Calculated properties

near-interface hydrogen interstitial in a-SiO$_2$/ML-MoS$_2$, 0.4 Å into monolayer MoS$_2$ from interface 1, bonded to 1 O in charge state +1 and to 1 H in charge state -1 | TASK (remark: one site in one model; a metastable level in HSE06; includes a wider rearrangement of the stack; its depth differs with its charge; the same calculation in HSE06 missed its lab check) | E$_t$ − E$_V$ (+1/0, ML MoS$_2$) 1.38 eV